Computed values

According to MACE-MPA-0 (machine-learned potential), HfNb2CrC4 [C2/m] has a wavenumber of the lowest-lying optical phonon at the Brillouin zone centre (negative if imaginary) of -65.41 cm-1. At the PBEsol level, ZnHf3O [Cmcm] shows a wavenumber of the lowest-lying optical phonon at the Brillouin zone centre (negative if imaginary) of 78.01 cm-1. At the PBEsol level, BiBaSbO6 [P312] shows a wavenumber of the lowest-lying optical phonon at the Brillouin zone centre (negative if imaginary) of 88.45 cm-1, a mean clamped-ion dielectric constant of 3.981 and a static refractive index n(0) averaged over directions of 1.995. According to MACE-MPA-0 (machine-learned potential), NbMnGa [I4mm] has a wavenumber of the lowest-lying optical phonon at the Brillouin zone centre (negative if imaginary) of 109.8 cm-1. According to SevenNet-l3i5 (machine-learned potential), AlInAu2Y [P4/nmm] has a wavenumber of the lowest-lying optical phonon at the Brillouin zone centre (negative if imaginary) of 31.23 cm-1. At the SevenNet-0 (machine-learned potential) level, PtNi3Ti3Sb4 [Cm] shows a wavenumber of the lowest-lying optical phonon at the Brillouin zone centre (negative if imaginary) of 70.61 cm-1. At the PET-MAD-S 1.6+D3(BJ) (machine-learned potential) level, MgSr2I6 [C2/m] shows a wavenumber of the lowest-lying optical phonon at the Brillouin zone centre (negative if imaginary) of 23.09 cm-1. At the PET-OMat-S (machine-learned potential) level, CaRbSbCl6 [P312] shows a wavenumber of the lowest-lying optical phonon at the Brillouin zone centre (negative if imaginary) of 33.54 cm-1. According to LDA, PdNiSi2 [P4mm] has a wavenumber of the lowest-lying optical phonon at the Brillouin zone centre (negative if imaginary) of 154.5 cm-1. At the PET-OMat-S (machine-learned potential) level, Al3Pt2 [P-3m1] (+2.4% uniaxial strain along [0001], other dimensions held) shows a wavenumber of the lowest-lying optical phonon at the Brillouin zone centre (negative if imaginary) of 98.96 cm-1. According to SevenNet-l3i5 (machine-learned potential), PtNbTa [Fmmm] (remark: doubtful: it relaxed to a cell whose proportions differ from the given one's by over 8%) has a wavenumber of the lowest-lying optical phonon at the Brillouin zone centre (negative if imaginary) of 21.86 cm-1. At the PBEsol level, Hf5Ta4 [P-3m1] shows a wavenumber of the lowest-lying optical phonon at the Brillouin zone centre (negative if imaginary) of 32.23 cm-1. At the MACE-MPA-0 (machine-learned potential) level, GaAl2Mg [I-4m2] shows a wavenumber of the lowest-lying optical phonon at the Brillouin zone centre (negative if imaginary) of 124.5 cm-1. At the PET-OMat-S (machine-learned potential) level, Ru2La3Si3 [C2/m] shows a wavenumber of the lowest-lying optical phonon at the Brillouin zone centre (negative if imaginary) of -78.25 cm-1. According to GFN1-xTB (tight binding), InB4P2As3 [Imm2] (remark: doubtful: it relaxed to a cell whose proportions differ from the given one's by over 8%) has a wavenumber of the lowest-lying optical phonon at the Brillouin zone centre (negative if imaginary) of 34.99 cm-1. At the vdW-DF2 level, MgSr3O [Pm-3m] shows a wavenumber of the lowest-lying optical phonon at the Brillouin zone centre (negative if imaginary) of 84.86 cm-1. At the rVV10 level, C10H2Cl2O2S2 [P21/c] (at 6 GPa) shows a wavenumber of the lowest-lying optical phonon at the Brillouin zone centre (negative if imaginary) of 12.16 cm-1. According to PBEsol, Sc2TeS [P4/mmm] has a wavenumber of the lowest-lying optical phonon at the Brillouin zone centre (negative if imaginary) of -82.88 cm-1. According to rVV10, C8O4Se2 [Pca2_1] has a wavenumber of the lowest-lying optical phonon at the Brillouin zone centre (negative if imaginary) of 20.92 cm-1. At the PET-MAD-S 1.6 (machine-learned potential) level, Zn3Cd3S2Se4 [Pm] shows a wavenumber of the lowest-lying optical phonon at the Brillouin zone centre (negative if imaginary) of 31.77 cm-1. At the MACE-MPA-0+D3(BJ) (machine-learned potential) level, GaCuMg2Se4 [I-4] shows a wavenumber of the lowest-lying optical phonon at the Brillouin zone centre (negative if imaginary) of 60.85 cm-1. At the PBEsol level, CoPb2PO6 [Fm-3m] shows a wavenumber of the lowest-lying optical phonon at the Brillouin zone centre (negative if imaginary) of 77.57 cm-1. According to SevenNet-l3i5 (machine-learned potential), Sn5ZnSe5Te [Pmm2] has a wavenumber of the lowest-lying optical phonon at the Brillouin zone centre (negative if imaginary) of -82.82 cm-1. At the SevenNet-0 (machine-learned potential) level, Al3Cu2Ce [P6/mmm] shows a wavenumber of the lowest-lying optical phonon at the Brillouin zone centre (negative if imaginary) of 79.11 cm-1. At the rev-vdW-DF2 level, Ta5W3 [Im-3m] shows a wavenumber of the lowest-lying optical phonon at the Brillouin zone centre (negative if imaginary) of 122.4 cm-1. At the r2SCAN level, ScCsH2P2O8 [P2_1/c] (+4.5% uniaxial strain along [100]) shows a wavenumber of the lowest-lying optical phonon at the Brillouin zone centre (negative if imaginary) of 35.49 cm-1, a mean clamped-ion dielectric constant of 2.706 and a static refractive index n(0) averaged over directions of 1.645. At the MACE-MPA-0 (machine-learned potential) level, C6H28N6S6Pb2 [P-1] shows a wavenumber of the lowest-lying optical phonon at the Brillouin zone centre (negative if imaginary) of 26.45 cm-1. At the rVV10 level, alpha-KrF2 [I4/mmm] (at 4 GPa) shows a wavenumber of the lowest-lying optical phonon at the Brillouin zone centre (negative if imaginary) of 190.2 cm-1. At the AM05 level, alpha-Li3N shows a wavenumber of the lowest-lying optical phonon at the Brillouin zone centre (negative if imaginary) of -82.15 cm-1. According to PET-OMat-S (machine-learned potential), SnNiPd2 [P4/nmm] has a wavenumber of the lowest-lying optical phonon at the Brillouin zone centre (negative if imaginary) of 73.28 cm-1. At the PET-OMat-S (machine-learned potential) level, Sn3CdS3Te [R3m] shows a wavenumber of the lowest-lying optical phonon at the Brillouin zone centre (negative if imaginary) of 36.81 cm-1. According to r2SCAN, Ni5Fe2W [I4/mmm] has a wavenumber of the lowest-lying optical phonon at the Brillouin zone centre (negative if imaginary) of 94.80 cm-1.